Calculated properties

Q: What does B2GP-PLYP-D3(BJ)//ωB97X-D3(BJ) give for the gas-phase dissociation HfCl3(Me-amd) → HfCl2(Me-amd) + Cl (Me-amd: N,N'-dimethylacetamidinato) (remark: not checked against measurements)?
A: The BDE(0 K) is 5.28 eV.

Task: estimate the r²SCAN-D4//ωB97X-D3(BJ) result for the gas-phase dissociation Hf(OtBu)4 → Hf(OtBu)3 + OtBu (remark: not checked against measurements).
Answer: BDE(0 K) 5.01 eV

Task: estimate the PBE0-D3(BJ)//ωB97X-D3(BJ) result for bond scission in a free WCl5(AsH3) molecule to form WCl5 and AsH3 (remark: not checked against measurements).
Answer: BDE(0 K) 0.56 eV

Q: What does r²SCAN-D4//ωB97X-D3(BJ) give for the gas-phase dissociation RuCpCl(CO) → RuCpCl + CO (remark: not checked against measurements)?
A: The BDE(0 K) is 1.85 eV.

Task: estimate the r²SCAN-D4//ωB97X-D3(BJ) result for the gas-phase dissociation SiCl3(NH2) → SiCl3 + NH2 (remark: not checked against measurements).
Answer: BDE(0 K) 4.36 eV

Task: estimate the ωB97M-V//ωB97X-D3(BJ) result for the vapor-phase elimination of atomic Br from InBr3 to give InBr2 (remark: not checked against measurements).
Answer: BDE(0 K) 3.10 eV

Task: estimate the PBE0-D3(BJ)//ωB97X-D3(BJ) result for the gas-phase dissociation AlHMe2 → AlMe2 + H (remark: not checked against measurements).
Answer: BDE(0 K) 3.41 eV

Task: estimate the ωB97M-V//ωB97X-D3(BJ) result for the gas-phase dissociation ZnMe → Zn + CH3 (remark: not checked against measurements).
Answer: BDE(0 K) 0.65 eV

Task: estimate the r²SCAN-D4//ωB97X-D3(BJ) result for the gas-phase dissociation BMe(OH) → BMe + OH (remark: not checked against measurements).
Answer: BDE(0 K) 5.47 eV

Q: What does B2GP-PLYP-D3(BJ)//ωB97X-D3(BJ) give for the vapor-phase elimination of atomic F from FeF(CO) to give Fe(CO) (remark: not checked against measurements; spin-contaminated; a ground state's spin is unsure)?
A: The BDE(0 K) is 5.75 eV.

Q: What does PBE0-D3(BJ)//ωB97X-D3(BJ) give for the gas-phase dissociation CCl3Br → CCl3 + Br (remark: not checked against measurements)?
A: The BDE(0 K) is 2.13 eV.

Task: estimate the B2GP-PLYP-D3(BJ)//ωB97X-D3(BJ) result for the gas-phase dissociation GaCl2(OMe) → GaCl(OMe) + Cl (remark: not checked against measurements).
Answer: BDE(0 K) 4.19 eV